Task: estimate the r²SCAN result for a (10-10) slab of Ti2SnC MAX phase (space group P63/mmc, no. 194).
Answer: workfunction 3.94 eV

Q: What does r²SCAN give for a (20-1) slab of monoclinic NiRhB (space group C2/m, no. 12) (spin-unpolarized)?
A: The workfunction is 4.74 eV.

Task: estimate the r²SCAN result for a (001) slab of tetragonal Tb5As4S (space group I4/m, no. 87).
Answer: workfunction 3.39 eV

Task: estimate the r²SCAN result for a (001) slab of tetragonal Fe5B3 (space group I4/mcm, no. 140).
Answer: workfunction 4.87 eV